Simulation summary

Task: estimate the DFT (r2SCAN) result for a Li dopant on a Cu site (Li_Cu) (next to 8 Cu and 4 Ni) in Cu3Ni [P4/mmm] (substitution level 1/24).
Answer: density of states within about 0.4 eV of the Fermi energy 0.691 states/eV per atom

Q: What does HSEsol give for InIrO8Sc2 [Cmmm]?
A: The density of states within about 0.4 eV of the Fermi energy is 0.086 states/eV per atom.

Task: estimate the DFT (r2SCAN) result for Co2AlGe [Fm-3m].
Answer: density of states within about 0.4 eV of the Fermi energy 0.306 states/eV per atom, spin polarization near the Fermi level 37.37 % and maximum site-projected spin moment 0.801 μ_B

Q: What does DFT (r2SCAN) give for a neutral S monovacancy (v_S) (site 3 of 7) in S7SeVW3 [Pm] (24-atom supercell)?
A: The density of states within about 0.4 eV of the Fermi energy is 0.210 states/eV per atom, the spin polarization near the Fermi level is -16.00 %, the total spin moment ms of the cell is 1.529 μ_B and the maximum site-projected spin moment is 0.900 μ_B.

Task: estimate the vdW-DF2 result for Au4Mg2Sn [C2/m].
Answer: density of states within about 0.4 eV of the Fermi energy 0.295 states/eV per atom

Q: What does DFT (r2SCAN) give for Sr2PdPt3Sb4 [P-4m2]?
A: The density of states within about 0.4 eV of the Fermi energy is 0.456 states/eV per atom.

Q: What does DFT (PBEsol) give for a neutral Ni monovacancy (V_Ni) in CrNi3 [P63/mmc] (24-atom supercell)?
A: The density of states within about 0.4 eV of the Fermi energy is 1.272 states/eV per atom, the total spin moment ms of the cell is 0.022 μ_B and the maximum site-projected spin moment is 1.827 μ_B.

Q: What does DFT (r2SCAN) give for Ir5V3 [Amm2]?
A: The density of states within about 0.4 eV of the Fermi energy is 0.790 states/eV per atom.

Task: estimate the DFT (PBEsol) result for AgMoNb2Ru4 [P4/mmm].
Answer: density of states within about 0.4 eV of the Fermi energy 0.769 states/eV per atom

Q: What does optB88-vdW give for a Pd dopant on an Au site (Pd_Au) (6-fold site) in Au9Ca2Sn [C2/m] (substitution level 1/27)?
A: The density of states within about 0.4 eV of the Fermi energy is 0.354 states/eV per atom.

Task: estimate the DFT (PBEsol) result for AsBaPRu2 [I4mm].
Answer: density of states within about 0.4 eV of the Fermi energy 0.377 states/eV per atom

Q: What does hybrid DFT (HSE06) give for Mg2YCu9 [C2/m]?
A: The density of states within about 0.4 eV of the Fermi energy is 0.330 states/eV per atom.

Task: estimate the DFT (r2SCAN) result for a Sb dopant on a Ge site (Sb_Ge) (site 2 of 3) in Ge5Te6 [C2/m] (substitution level 1/15).
Answer: density of states within about 0.4 eV of the Fermi energy 0.421 states/eV per atom

Q: What does hybrid DFT (HSE06) give for Ag substituting for Cu in BaCuBi [P-6m2] (1 in 8)?
A: The density of states within about 0.4 eV of the Fermi energy is 0.094 states/eV per atom.

Task: estimate the hybrid DFT (HSE06) result for fluorite-type AuIn2 (remark: doubtful).
Answer: density of states within about 0.4 eV of the Fermi energy 0.275 states/eV per atom

Task: estimate the DFT (PBEsol) result for a neutral Ru vacancy in Ti3MoRuCo [P4mm] (24-atom cell).
Answer: density of states within about 0.4 eV of the Fermi energy 0.937 states/eV per atom, spin polarization near the Fermi level -0.65 %, total spin moment ms of the cell 0.926 μ_B and maximum site-projected spin moment 0.406 μ_B

Task: estimate the AM05 result for a Nb dopant on a Sc site (Nb_Sc) in Ni2P2Sc [P-3m1] (substitution level 1/6).
Answer: density of states within about 0.4 eV of the Fermi energy 0.686 states/eV per atom

Task: estimate the r2SCAN+rVV10 result for a B dopant on a Ge site (B_Ge) (next to 4 Sn) in Ge7Sn5 [P3] (substitution level 1/21).
Answer: density of states within about 0.4 eV of the Fermi energy 0.123 states/eV per atom

Q: What does OFR2 give for a Pd dopant on a Ru site (Pd_Ru) in Rh2RuZr3 [P4/mmm] (substitution level 1/4)?
A: The density of states within about 0.4 eV of the Fermi energy is 0.858 states/eV per atom.

Task: estimate the DFT (r2SCAN) result for S substituting for P in BaPd2P4 [I4/mmm] (1 in 16).
Answer: density of states within about 0.4 eV of the Fermi energy 0.252 states/eV per atom

Task: estimate the SOGGA result for AlGaMn [Amm2].
Answer: density of states within about 0.4 eV of the Fermi energy 0.563 states/eV per atom, spin polarization near the Fermi level 0.07 % and maximum site-projected spin moment 1.392 μ_B

Task: estimate the hybrid DFT (HSE06) result for GaOY3 [Cmcm].
Answer: density of states within about 0.4 eV of the Fermi energy 0.537 states/eV per atom

Task: estimate the r2SCAN+rVV10 result for CaNiRuGe2 [I-4m2].
Answer: density of states within about 0.4 eV of the Fermi energy 0.392 states/eV per atom

Q: What does SOGGA give for a neutral Pd-on-Mg antisite (Pd_Mg) (next to 7 Mg and 7 Pd) in Mg4Pd3 [R-3] (28-atom supercell)?
A: The density of states within about 0.4 eV of the Fermi energy is 0.398 states/eV per atom.

Q: What does DFT (r2SCAN) give for CrCu2Pd9 [P4/mmm] (remark: not the ground state)?
A: The density of states within about 0.4 eV of the Fermi energy is 1.040 states/eV per atom, the spin polarization near the Fermi level is 24.95 % and the maximum site-projected spin moment is 3.353 μ_B.

Q: What does rSCAN give for a neutral Al vacancy (site 4 of 4) in CaMg3Al8 [P3m1] (36-atom cell)?
A: The density of states within about 0.4 eV of the Fermi energy is 0.420 states/eV per atom.

Task: estimate the OFR2 result for a Li dopant on a Ni site (Li_Ni) in Au4Mg2Ni [I4/mmm] (substitution level 1/4).
Answer: density of states within about 0.4 eV of the Fermi energy 0.335 states/eV per atom

Q: What does DFT (PBEsol) give for a Pt dopant on a Si site (Pt_Si) in Nb3Si2 [P4/mbm] (substitution level 1/12)?
A: The density of states within about 0.4 eV of the Fermi energy is 0.517 states/eV per atom.

Task: estimate the TM result for a neutral Cu-on-Zn antisite (Cu_Zn) (next to 4 Ir and 8 Zn) in CuIr2Zn5 [I4/mmm] (32-atom supercell).
Answer: density of states within about 0.4 eV of the Fermi energy 0.325 states/eV per atom

Q: What does r2SCAN+SOC give for Pd5ScSi [P4/mmm]?
A: The density of states within about 0.4 eV of the Fermi energy is 0.194 states/eV per atom.

Q: What does DFT (PBEsol) give for Ga substituting for Si in TbFe2Si2 [I4/mmm] (1 in 10) (remark: not the ground state)?
A: The density of states within about 0.4 eV of the Fermi energy is 1.828 states/eV per atom, the spin polarization near the Fermi level is -62.33 %, the total spin moment ms of the cell is 33.21 μ_B and the maximum site-projected spin moment is 5.961 μ_B.

Task: estimate the vdW-DF-cx result for a neutral Al monovacancy (V_Al) in AlCoIrTa [P4mm] (32-atom supercell).
Answer: density of states within about 0.4 eV of the Fermi energy 0.731 states/eV per atom